DFT results

Measurements on Ni (Fm-3m) find a saturation moment per atom of 0.6 μB (bulk value). Within DFT (r2SCAN), Ni is found to have a net moment of 0.7 μB/atom.